Simulation summary

Crystal	System	Functional	Remark	Result
Cu at a Si site of the [001] Σ5 (310) symmetric tilt grain boundary in C1 (CaF2-type) CoSi2	substituting on the most open Si site, one solute atom per 0.89 nm²	r²SCAN	not checked against measurements	segregation energy from substitutional solution in the CoSi2 bulk (negative when the solute is bound) -1.27 eV
Si* on Al-terminated RuAl(100) (* = surface-bound atom)	-	RPBE//rev-vdW-DF2	the same calculation in rev-vdW-DF2 missed its lab check	energy of formation from SiH4(g) and H2(g) 0.08 eV
In-Ga-Zn oxide (amorphous, 1:4:1 metal atomic ratio)	O atom (bonded to 1 In and 2 Ga; 3.64 Å from the defect) at interstitial H (charge -1; as H on metal; nearest metals Zn at 1.6 Å, Ga at 1.8 Å, Ga at 2.7 Å, Ga at 3.4 Å and Ga at 3.4 Å)	r²SCAN	such values missed their lab check; a learned potential made the glass; usually not the lowest form at this charge	¹⁷O C_Q 5.41 MHz; asymmetry η_Q of the quadrupole coupling tensor 0.10
In-Ga-Zn oxide (amorphous, 2:2:1 metal atomic ratio)	O atom (bonded to 2 Ga and 1 Zn; 2.84 Å from the defect) at interstitial H (charge -1; as H on metal; nearest metals In at 1.9 Å, In at 2.0 Å, Ga at 2.6 Å, Ga at 3.1 Å and In at 3.1 Å)	HSE06 on r²SCAN geometries	such values missed their lab check; a learned potential made the glass; usually not the lowest form at this charge	¹⁷O C_Q 5.41 MHz
amorphous Si3N4 with 4.3×10¹⁴ cm⁻² NH2 and 4.3×10¹⁴ cm⁻² NH	reaction Mo(CO)6 → MoC6O6(NH2)* (in which the surface's Si-N bond parts, with what it took from the surface in brackets) at a full inhibitor layer of acetic acid (bound by AcOH + NH2* → C2H3O2* + NH3; 4.3 per nm²), less one molecule per cell,, 1.16 nm² cell, gas at 10 Pa	transition-state theory on r²SCAN+rVV10	not checked against measurements; its edge-sharing tetrahedra may be unusually reactive; one patch of a glass that a learned potential made; the slab has a lower form; with estimated vibrations	log10(r_net / s⁻¹) per site at 150 °C, competing reactions neglected -12.4; log10(r_net / s⁻¹) per site at 250 °C, competing reactions neglected -10.1; log10(r_net / s⁻¹) per site at 350 °C, competing reactions neglected -8.5
gaseous Nb(NEt2)3⁺	rearranged, cation of: tris(diethylamido)niobium	ωB97M-V//ωB97X-D3(BJ)	-	spin multiplicity of the ground state 2
gas-phase reaction Ti(NMe2)3(dmae) → Ti(NMe2)3 + dmae	dmae: 2-dimethylaminoethoxo	PBE0-D3(BJ)	-	d_reactant(Ti-O), leaving ligand 1.853 Å; d_reactant(Ti-N), leaving ligand 2.635 Å; total Wiberg-Mayer bond index to the leaving ligand 0.98; q_Bader(LG), reactant (LG = leaving group) -0.60 e; vertical electronic dissociation energy (unrelaxed fragments) 520 kJ/mol
initially bare amorphous InGaZnO4, after adsorbing 3.4 HBr per nm²	1.16 nm² cell	HSE06//r²SCAN+rVV10	a rebuilt layer, which a real surface needn't reach; one patch of a glass that a learned potential made	vacuum level shift relative to the unmodified surface, referenced to the electrostatic potential deep in the slab -0.38 eV
reaction Cu(P(CH3)3)(acac)* → Cu(P(CH3)3)* + acac* on Al-terminated θ-CuAl2(001)	acac: acetylacetonate	rev-vdW-DF2	the barrier may be too low, as DFT didn't follow the whole path	r(Cu···O) of the scissile bond in the transition structure 2.78 Å; ν_imag of the transition state (magnitude, slab frozen) 64 cm⁻¹; q_Bader(ads) at the TS -2.82 e; ZPE correction to the forward barrier -0.01 eV
amorphous Ga-Zn oxide (Ga:Zn = 2:1)	Ga atom (bonded to 4 O; 3.06 Å from the defect) (the lower in coupling of 2 such) at interstitial H (charge +1; as a hydroxyl; nearest metals Zn at 2.3 Å, Ga at 2.4 Å, Zn at 2.6 Å, Zn at 2.8 Å and Ga at 3.1 Å)	LAK on r²SCAN geometries	such values missed their lab check; a learned potential made the glass	⁷¹Ga quadrupolar coupling constant C_Q 8.2 MHz
gas-phase reaction AlCl2(hfac) → AlCl2 + hfac	hfac: hexafluoroacetylacetonato	a collision-limit estimate on ωB97M(2)//PBE0-D3(BJ)	not checked against measurements	upper bound on log10(k∞/s⁻¹) at 200 °C -41.9; upper bound on log10(k∞/s⁻¹) at 300 °C -30.9; upper bound on log10(k∞/s⁻¹) at 400 °C -23.1
Si2H6* dissociation to 2 SiH3* on Mo(110) pre-covered with 10.7 Si atoms/nm²	1.12 nm² cell	harmonic transition-state theory on r²SCAN+rVV10//rev-vdW-DF2	the same calculation in rev-vdW-DF2 missed its lab check on clean surfaces' barriers	log10 of the forward rate coefficient in s⁻¹ at 200 °C 4.9; log10 of the forward rate coefficient in s⁻¹ at 300 °C 6.1; log10 of the forward rate coefficient in s⁻¹ at 400 °C 6.9; log10 of the reverse rate constant in s⁻¹ at 300 °C, per site at unit coverages -6.7; common logarithm of the reaction probability per molecule striking the surface from the gas at 300 °C -5.8
am-Al2O3 with a surface F concentration of 7.2 at./nm²	Si atom (bonded to 3 H and N) of intact adsorbed SiH3(NiPr2), coverage 0.90 per nm²	PBEsol ΔSCF on r²SCAN+rVV10 geometries	not checked against measurements; one small patch, and a learned potential made the glass; the surface is metastable, as it has a lower form; a bond of the surface opens	Si 2p3/2 core-electron binding energy shift (ΔCEBE) relative to Si attached to 3 H and N in an isolated SiH3(NiPr2) molecule 1.30 eV
ZrO2 in the polar orthorhombic Pca2_1 structure doped with Si at 3.12% of cation sites and containing uncompensated O vacancies at 1.56% of O sites	stress-free, one quasi-random Zr31SiO63 cell, uniform polarization reversal with oxygen crossing the cation planes, through Pbcm	LDA	not checked against measurements	barrier height for polarization switching 131.3 meV per formula unit; end-point energy difference of the switching path (final minus initial) at fixed dopant arrangement 21.2 meV per formula unit; P_s = ΔP/2 along the c axis 69.9 μC/cm²
amorphous Ta2O5 with 4.7 OH/nm²	reaction O-H* + MoOF4 → O-MoOF3* + HF, 1.27 nm² cell, gas at 10 Pa	transition-state theory on r²SCAN+rVV10	this method missed its lab check on sticking probabilities; a lower path may exist; a proton moves first, over the path's highest saddle; one patch of a glass that a learned potential made; the slab has a lower form; with estimated vibrations	log10 of the back-reaction rate constant in s⁻¹ at 250 °C 7.8; log10 of the reaction probability per surface collision at 250 °C 0.0
amorphous In-Ga-O with In:Ga = 3:1	In atom (bonded to 6 O; 3.69 Å from the defect) at interstitial H (charge +1; as a hydroxyl; nearest metals In at 2.7 Å, In at 2.8 Å, In at 2.8 Å, Ga at 3.0 Å and In at 3.2 Å)	HSE06 on r²SCAN geometries	such values missed their lab check, which had only other elements; a learned potential made the glass; includes a lasting rearrangement of the glass	¹¹⁵In nuclear quadrupole coupling constant (C_Q) 154 MHz
Si(OEt)4 adsorbed on Ru(0001), with a full layer of H in fcc hollows	coverage 0.99 per nm², intact	rev-vdW-DF2	not checked against measurements	adsorbate binding energy E_b (more negative = stronger binding) -0.83 eV
oxygen vacancy near the SiO2/Si(111) interface	2.5 Å into the amorphous SiO2 from interface 2, at a site bonded to 2 Si	HSE06	one site in one model; one charge is only metastable; a lower state of another sort isn't counted; this method missed its lab check; includes rebonding	mass-weighted distortion ΔQ (+1/0) 8.8 amu^½ Å
adsorbed Cu cluster of size n = 2 on an isolated MoS2 monolayer with a 1/16 fraction of S vacancies in its top S plane	lowest heaped or upright form	r²SCAN+rVV10	-	closest Cu···Cu contact within the cluster 2.23 Å; d_min(S_surf) 2.25 Å; net Bader charge of the cluster 0.27 e; net Hirshfeld spin moment of the cluster 0.0 μB; adhesion energy from a single-point free-cluster reference at the supported geometry (positive if bound) 1.85 eV
bare (100) face of W	one impact of a neutral 15 eV He atom, incident along the normal, on a line that passes 0.19 Å from W 1.5 Å below the top and 0.21 Å from W 4.7 Å below the top, slab at 0 K	r²SCAN molecular dynamics	not checked against measurements; one trajectory, not a mean	final number of broken substrate bonds 0.00
gaseous GeMe(NMe2)⁻	doublet, anion of: (dimethylamido)(methyl)germanium	ωB97X-D3(BJ)	-	Hirshfeld charge on Ge -0.30 e; methyl ligand Hirshfeld charge q(Me) -0.29 e; sum of Hirshfeld atomic charges in the dimethylamido ligand -0.41 e; unpaired spin population on germanium from Hirshfeld analysis 0.79; Hirshfeld spin population on CH₃ 0.08; Hirshfeld spin on the dimethylamide ligand 0.13
baddeleyite-type HfO2	interstitial Hf (Hf_i), charge +2	r²SCAN	-	Bader charge of one O atom 4.0 Å from the defect center -1.29 e; Bader charge of one Hf atom 4.2 Å from the defect center 2.66 e
monoclinic ZrO2(010) slab contacted on both sides by TiN(001), with a surplus of 5.5 O atoms nm⁻²	O atom (bonded to 1 Al at 2.00 Å and 5 Ti at 2.23 to 2.38 Å; bonded to the added Al; in the electrode's outer plane) at Al on N's site (2.0 Å into the monoclinic ZrO2(010) from the electrode's outer plane) in a stack	PBEsol ΔSCF on r²SCAN geometries	atoms' shifts narrowly missed their lab check; one small model of the interface; includes a wider rearrangement of the stack; atoms move off their sites; the shift's zero is unsure by a few tenths of an eV	binding-energy shift of the O 1s photoelectron line from its mean position in defect-free m-ZrO2(010) at 3–5.5 Å from the metal 0.34 eV; initial-state binding-energy shift ΔE_init of O 1s w.r.t. the site average in pristine m-ZrO2(010) at a distance of 3 to 5.5 Å from the metal 0.90 eV; O 1s core-level shift due to final-state effects, taking as reference the mean line 3 to 5.5 Å from the metal in the defect-free monoclinic ZrO2(010) film -0.56 eV
vapor-phase conversion of Rh(CH2CHCH2)3 and AlH(CH3)2 into RhH(CH2CHCH2)2 and Al(CH2CHCH2)(CH3)2 by exchange of ligands	-	transition-state theory with Eckart tunneling on PW6B95-D3(BJ)//ωB97X-D3(BJ)	not checked against measurements	decadic logarithm of the reaction rate constant in cm³ per molecule per second at 100 °C in the high-pressure limit -16.7; decadic logarithm of the reaction rate constant in cm³ per molecule per second at 200 °C in the high-pressure limit -16.5; decadic logarithm of the reaction rate constant in cm³ per molecule per second at 300 °C in the high-pressure limit -16.3; decadic logarithm of the reaction rate constant in cm³ per molecule per second at 400 °C in the high-pressure limit -16.1